DFT results

| Crystal | Space group | Theory | Formation energy [eV/atom] |
|---|---|---|---|
| LiYbP4O12 | No. 15 | r2SCAN | -2.6 |
| YMnInS3 | No. 62 | r2SCAN+rVV10 | -1.4 |
| BaPd2BiSb | No. 11 | r2SCAN+rVV10 | -0.8 |
| BaPd4P2 | No. 136 | r2SCAN | -0.7 |
| Mg2NiSn2 | No. 141 | r2SCAN | -0.2 |
| Hf3NiRh2Al3 | No. 189 | r2SCAN | -0.8 |
| AgPbI3 | No. 36 | r2SCAN+rVV10 | -0.5 |
| AgMoAsO6 | No. 163 | r2SCAN | -1.4 |
| Cs2RbBAs2 | No. 15 | r2SCAN+rVV10 | -0.5 |
| RbAg3Ca4F12 | Im-3 | r2SCAN | -3.1 |
| ErPa4O10 | No. 87 | r2SCAN | -3.9 |
| LaRh2Al2 | No. 139 | r2SCAN | -0.9 |
| CuS2Cl | P21/c | r2SCAN+rVV10 | -0.4 |
| RuInSn | P4/nmm | r2SCAN | -0.2 |
| Rb2TlMn2F7 | No. 139 | r2SCAN+U | -2.8 |
| Ir2ZnGa2 | P4/mbm | r2SCAN | -0.4 |